Within RPBE on rescaled r2SCAN geometries, a pair of substitutional silicon (replacing aluminum) and interstitial nitrogen atoms in cubic Al (#225) (108 atoms in the defect-free supercell) (remark: not checked against measurements; takes r2SCAN's k-mesh correction, which is too large for this functional) is found to have a binding energy (of the most stable configuration found, positive if they attract) of 0.041 eV.
one indium atom on an unsupported 1H-WSe2 monolayer with two neighbouring columns of selenium removed was studied in r2SCAN+rVV10 (remark: this method missed its lab check), where its binding energy (at its deepest site, against the free atom, positive if bound) equals 2.56 eV, its energy relative to bulk In (at its deepest site) equals 0.08 eV and its energy relative to an adatom on the pristine sheet (at its deepest site) equals -1.74 eV.
Within RPBE on r2SCAN+rVV10 geometries, Pd single atom on free-standing 1H-phase MoS2 monolayer with one Re dopant occupying one Mo site (remark: the same calculation in r2SCAN+rVV10 missed its lab check) is found to have a binding energy (at its deepest site, against the free atom, positive if bound) of 1.54 eV, an energy relative to the free atom (at the transition state for passing through) of 3.52 eV, an energy relative to an adatom on the pristine sheet (at its deepest site) of -0.02 eV and an energy relative to an adatom on the pristine sheet (at the transition state for passing through) of 5.04 eV.
Within rev-vdW-DF2 on r2SCAN+rVV10 geometries, one Fe atom on free-standing monolayer InSe with one Se vacancy in the upper face (remark: the same calculation in r2SCAN+rVV10 missed its lab check) is found to have a binding energy (at its deepest site, against the free atom, positive if bound) of 3.99 eV, an energy relative to the free atom (at the transition state for passing through) of -2.03 eV, an energy relative to an adatom on the pristine sheet (at its deepest site) of -1.97 eV and an energy relative to an adatom on the pristine sheet (at the transition state for passing through) of -0.01 eV.
Within HSE06+rVV10 on r2SCAN+rVV10 geometries, one Pt atom on free-standing monolayer 1T-PtSe2 with one Pt vacancy (remark: the same calculation in r2SCAN+rVV10 missed its lab check; a much deeper state that heals the lattice may be missing; a lower state that displaces an atom of the sheet isn't counted) is found to have a binding energy (at its deepest site, against the free atom, positive if bound) of 5.50 eV and an energy relative to an adatom on the pristine sheet (at its deepest site) of -2.32 eV.
Within DFT-r2SCAN, a pair of substitutional Mo and F atoms on the Cu sublattice of cubic Cu (#225) (2.10 Å pair in a 108-site cell, parent sites 2.53 Å apart, 4 host atoms common to both first shells) (remark: this method missed its lab check on indium's pairs in Cu and Ag) is found to have a binding energy (positive if they attract) of 0.220 eV.
Within RPBE on r2SCAN+rVV10 geometries, one Pd atom on substrate-free monolayer 1H-MoSe2 with one vacant Mo site (remark: the same calculation in r2SCAN+rVV10 missed its lab check) is found to have a binding energy (at its deepest site, against the free atom, positive if bound) of 4.89 eV, an energy relative to the free atom (at the transition state for passing through) of -4.83 eV, an energy relative to an adatom on the pristine sheet (at its deepest site) of -3.51 eV and an energy relative to an adatom on the pristine sheet (at the transition state for passing through) of -3.44 eV.
single Sn atom on free-standing monolayer 1H-WSe2 with one Se of the top layer substituted by O was studied in rev-vdW-DF2 on r2SCAN+rVV10 geometries (remark: the same calculation in r2SCAN+rVV10 missed its lab check), where its binding energy (at its deepest site, against the free atom, positive if bound) equals 1.16 eV, its energy relative to the free atom (at the transition state for passing through) equals 3.85 eV, its energy relative to an adatom on the pristine sheet (at its deepest site) equals -0.18 eV and its energy relative to an adatom on the pristine sheet (at the transition state for passing through) equals 4.82 eV.
one Ni atom on a free-standing octahedral (1T) SnS2 monolayer missing one S atom from its upper face was studied in r2SCAN+rVV10 (remark: this method missed its lab check), where its binding energy (at its deepest site, against the free atom, positive if bound) equals 5.25 eV, its energy relative to the free atom (at the transition state for passing through) equals -3.03 eV, its energy relative to bulk Ni (at its deepest site) equals -0.40 eV, its energy relative to bulk Ni (at the transition state for passing through) equals 1.82 eV, its energy relative to an adatom on the pristine sheet (at its deepest site) equals -0.88 eV and its energy relative to an adatom on the pristine sheet (at the transition state for passing through) equals 1.34 eV.
Mo adatom on a free-standing 1H-WSe2 monolayer with a V_Se2 column vacancy (top and bottom Se of the same column missing) was studied in r2SCAN+rVV10 (remark: this method missed its lab check), where its binding energy (at its deepest site, against the free atom, positive if bound) equals 3.35 eV, its energy relative to the free atom (at the transition state for passing through) equals -1.49 eV, its energy relative to bulk Mo (at its deepest site) equals 2.64 eV, its energy relative to bulk Mo (at the transition state for passing through) equals 4.50 eV, its energy relative to an adatom on the pristine sheet (at its deepest site) equals -2.63 eV and its energy relative to an adatom on the pristine sheet (at the transition state for passing through) equals -0.77 eV.
Ni on free-standing pristine 1L 1H-WSe2 under +4% biaxial strain (tensile) was studied in HSE06+rVV10 on r2SCAN+rVV10 geometries (remark: the same calculation in r2SCAN+rVV10 missed its lab check), where its binding energy (at its deepest site, against the free atom, positive if bound) equals 2.57 eV and its energy relative to the free atom (at the transition state for passing through) equals -1.66 eV.
A pair of substitutional aluminum (replacing molybdenum) and interstitial oxygen atoms in cubic Mo (#229) (108-site cell, d_pair = 2.57 Å, 2 host neighbors in common, CN(O–Mo) = 5) was studied in PBEsol on rescaled r2SCAN geometries (remark: not checked against measurements; the interaction reaches far, so further shells and periodic images may matter), where its binding energy (positive if they attract) equals 0.274 eV.
Zr single atom on freestanding graphene with a one-hexagon pore whose 6 edge atoms are singly passivated by H was studied in RPBE on r2SCAN+rVV10 geometries (remark: the same calculation in r2SCAN+rVV10 missed its lab check; a site away from the opening is lower), where its binding energy (at its deepest site, against the free atom, positive if bound) equals 1.88 eV and its energy relative to an adatom on the pristine sheet (at its deepest site) equals -0.49 eV.
Within PBEsol on rescaled r2SCAN geometries, the C–C complex, with each C sitting off-centre in its own Ni vacancy, in cubic NiAl (#221) (CsCl type structure, 108-site supercell, 3.43 Å apart, on lattice sites 2.86 Å apart, sharing no host neighbours, each C beside 1 Ni and 4 Al) (remark: not checked against measurements; the lone C has another site of nearly the same energy; may include binding to the vacancy beside C) is found to have a binding energy (positive if they attract) of 0.365 eV.
Within RPBE on rescaled r2SCAN geometries, a pair of substitutional titanium (replacing iridium) and interstitial carbon atoms in cubic Ir (#225) (108 atoms in the defect-free supercell) (remark: not checked against measurements; the interaction reaches far, so further shells and periodic images may matter) is found to have a binding energy (of the most stable configuration found, positive if they attract) of 0.275 eV.
Within rev-vdW-DF2, one In atom on substrate-free monolayer 1H-TaS2 with one vacant Ta site (remark: the same calculation in r2SCAN+rVV10 missed its lab check) is found to have a binding energy (at its deepest site, against the free atom, positive if bound) of 4.45 eV, an energy relative to bulk In (at its deepest site) of -2.02 eV and an energy relative to an adatom on the pristine sheet (at its deepest site) of -1.26 eV.
an isolated Ir atom on suspended defect-free graphene, strained 6% biaxially in tension was studied in HSE06+rVV10 on r2SCAN+rVV10 geometries (remark: the same calculation in r2SCAN+rVV10 missed its lab check), where its binding energy (at its deepest site, against the free atom, positive if bound) equals 1.77 eV and its energy relative to the free atom (at the transition state for passing through) equals 0.72 eV.
Within HSE06+rVV10 on r2SCAN+rVV10 geometries, Ru on free-standing pristine 1L 1H-MoS2 under +4% biaxial strain (tensile) (remark: the same calculation in r2SCAN+rVV10 missed its lab check) is found to have a binding energy (at its deepest site, against the free atom, positive if bound) of 2.85 eV and an energy relative to the free atom (at the transition state for passing through) of -1.82 eV.
one Cu atom on free-standing monolayer 1H-MoSe2 with a vacancy of one Mo and three of its Se neighbours (cut from the upper face) was studied in r2SCAN+rVV10 (remark: this method missed its lab check), where its binding energy (at its deepest site, against the free atom, positive if bound) equals 4.09 eV, its energy relative to the free atom (at the transition state for passing through) equals -4.00 eV, its energy relative to bulk Cu (at its deepest site) equals 0.05 eV, its energy relative to bulk Cu (at the transition state for passing through) equals 0.13 eV, its energy relative to an adatom on the pristine sheet (at its deepest site) equals -2.47 eV and its energy relative to an adatom on the pristine sheet (at the transition state for passing through) equals -2.38 eV.
Within DFT-r2SCAN, a pair of substitutional titanium (replacing aluminum) and interstitial hydrogen atoms in tetragonal CuAl2 (#140) (θ phase structure, 96-site supercell, 1.83 Å apart, sharing 3 host neighbours, H beside 3 Al) (remark: not checked against measurements; the interaction reaches far, so further shells and periodic images may matter) is found to have a binding energy (positive if they attract) of 0.171 eV.
Within rev-vdW-DF2 on r2SCAN+rVV10 geometries, atomic selenium (one atom) on a freestanding monolayer h-BN nanosheet with a single N-site vacancy (the relaxed defect's two sides differ, and one is called the upper) (remark: barely checked against measurements) is found to have a binding energy (at its deepest site, against the free atom, positive if bound) of 4.80 eV and an energy relative to an adatom on the pristine sheet (at its deepest site) of -4.13 eV.
one Pt atom on free-standing monolayer h-BN with a single B vacancy, at 6% biaxial tension was studied in rev-vdW-DF2 on r2SCAN+rVV10 geometries (remark: the same calculation in r2SCAN+rVV10 missed its lab check), where its binding energy (at its deepest site, against the free atom, positive if bound) equals 7.76 eV, its energy relative to the free atom (at the transition state for passing through) equals -7.34 eV, its energy relative to an adatom on the pristine sheet (at its deepest site) equals -5.53 eV and its energy relative to an adatom on the pristine sheet (at the transition state for passing through) equals -5.11 eV.
Within RPBE on r2SCAN+rVV10 geometries, one In atom on substrate-free monolayer 1H-MoSe2 with one vacant Mo site (remark: the same calculation in r2SCAN+rVV10 missed its lab check) is found to have a binding energy (at its deepest site, against the free atom, positive if bound) of 3.15 eV and an energy relative to an adatom on the pristine sheet (at its deepest site) of -2.67 eV.
Within RPBE on r2SCAN+rVV10 geometries, Fe adatom on a free-standing 1H-MoSe2 monolayer with a V_Se2 column vacancy (top and bottom Se of the same column missing) (remark: the same calculation in r2SCAN+rVV10 missed its lab check) is found to have a binding energy (at its deepest site, against the free atom, positive if bound) of 2.92 eV, an energy relative to the free atom (at the transition state for passing through) of -1.41 eV, an energy relative to an adatom on the pristine sheet (at its deepest site) of -1.75 eV and an energy relative to an adatom on the pristine sheet (at the transition state for passing through) of -0.24 eV.